With r²SCAN, we obtain for MgInGa6 (P4/mmm) a width of the hyperbolic region of 0.00 eV and an average interband ε₂ between 800 and 2500 nm of 116. Calculations on Hf2Ni6Al (P-3m1) with r²SCAN yield a width of the hyperbolic region of 0.00 eV and an average interband ε₂ between 800 and 2500 nm of 43. With r²SCAN, we obtain for Sc3Cu8Ag (P3m1) a width of the hyperbolic region of 0.00 eV and an average interband ε₂ between 800 and 2500 nm of 47. Calculations on Y4Mg3Ni (P4/mmm) with r²SCAN yield a width of the hyperbolic region of 0.00 eV and an average interband ε₂ between 800 and 2500 nm of 28. Calculations on In5Sn2Bi5 (C2/m) with r2SCAN+rVV10 yield a width of the hyperbolic region of 0.00 eV and an average interband ε₂ between 800 and 2500 nm of 88. Calculations on ScNiGa2 (Cmcm) with r²SCAN yield a width of the hyperbolic region of 0.00 eV and an average interband ε₂ between 800 and 2500 nm of 26. Calculations on GaAl (I41/amd) with r²SCAN yield a width of the hyperbolic region of 0.00 eV and an average interband ε₂ between 800 and 2500 nm of 63. Calculations on MgPd5S (P4/mmm) with r²SCAN yield a width of the hyperbolic region of 0.00 eV and an average interband ε₂ between 800 and 2500 nm of 40. With r²SCAN, we obtain for MgPt3In2 (P2/m) a width of the hyperbolic region of 0.00 eV and an average interband ε₂ between 800 and 2500 nm of 33. Calculations on Ti2Nb3Mo4 (P-3m1) with r²SCAN yield a width of the hyperbolic region of 0.00 eV and an average interband ε₂ between 800 and 2500 nm of 54. With r²SCAN, we obtain for La3Pd8Ga3 (C2/m) a width of the hyperbolic region of 0.00 eV and an average interband ε₂ between 800 and 2500 nm of 44. With r²SCAN, we obtain for Ca2Rh (C2/m) a width of the hyperbolic region of 0.00 eV and an average interband ε₂ between 800 and 2500 nm of 22. With r²SCAN, we obtain for Ag2GaAl3 (P21/m) a width of the hyperbolic region of 0.00 eV and an average interband ε₂ between 800 and 2500 nm of 54. Calculations on ScFeCoB2 (I-4m2) with r²SCAN yield a width of the hyperbolic region of 0.00 eV and an average interband ε₂ between 800 and 2500 nm of 37. With r²SCAN, we obtain for Ta4W3Mo4 (C2/m) a width of the hyperbolic region of 0.00 eV and an average interband ε₂ between 800 and 2500 nm of 47. Calculations on CaCd2In (Cmcm) with r²SCAN yield a width of the hyperbolic region of 0.00 eV and an average interband ε₂ between 800 and 2500 nm of 25. Calculations on La2Ag5Zn5 (Pmmm) with r²SCAN yield a width of the hyperbolic region of 0.00 eV and an average interband ε₂ between 800 and 2500 nm of 46. With r²SCAN, we obtain for Au2HfGa (I4/mmm) a width of the hyperbolic region of 0.00 eV and an average interband ε₂ between 800 and 2500 nm of 35. Calculations on Ca5PtGa2 (I4/mcm) with r²SCAN yield a width of the hyperbolic region of 0.00 eV and an average interband ε₂ between 800 and 2500 nm of 33. Calculations on La2Mg4RhAu (Amm2) with r²SCAN yield a width of the hyperbolic region of 0.00 eV and an average interband ε₂ between 800 and 2500 nm of 35. With r²SCAN, we obtain for La2Rh3IrGa4 (P-4m2) a width of the hyperbolic region of 0.00 eV and an average interband ε₂ between 800 and 2500 nm of 26. With r²SCAN, we obtain for ScMoNi6 (Pmm2) a width of the hyperbolic region of 0.00 eV and an average interband ε₂ between 800 and 2500 nm of 53. Calculations on Au3Sn2Ge (Cmc21) with r²SCAN yield a width of the hyperbolic region of 0.00 eV and an average interband ε₂ between 800 and 2500 nm of 51. Calculations on Y3Mg3AgAl2 (P-62m) with r²SCAN yield a width of the hyperbolic region of 0.00 eV and an average interband ε₂ between 800 and 2500 nm of 38. With r²SCAN, we obtain for Zr2NiZn3 (P63/mmc) a width of the hyperbolic region of 0.00 eV and an average interband ε₂ between 800 and 2500 nm of 45. Calculations on CaLaNiO4 (I4mm) with r2SCAN+U yield a width of the hyperbolic region of 0.30 eV and an average interband ε₂ between 800 and 2500 nm of 4.5. Calculations on Ti6MnTe2 (P-62m) with r²SCAN yield a width of the hyperbolic region of 0.00 eV and an average interband ε₂ between 800 and 2500 nm of 41. With r²SCAN, we obtain for SrMg2InSn (I4mm) a width of the hyperbolic region of 0.41 eV and an average interband ε₂ between 800 and 2500 nm of 12. Calculations on CaRh2GaGe (P4/nmm) with r²SCAN yield a width of the hyperbolic region of 0.00 eV and an average interband ε₂ between 800 and 2500 nm of 42. Calculations on La2MnCuAs2O2 (P-4m2) with r²SCAN yield a width of the hyperbolic region of 0.24 eV and an average interband ε₂ between 800 and 2500 nm of 2.8. Calculations on ScMgCu2 (P4/mmm) with r²SCAN yield a width of the hyperbolic region of 0.00 eV and an average interband ε₂ between 800 and 2500 nm of 25. Calculations on Sc5Ni4Ag (P4/mmm) with r²SCAN yield a width of the hyperbolic region of 0.00 eV and an average interband ε₂ between 800 and 2500 nm of 13.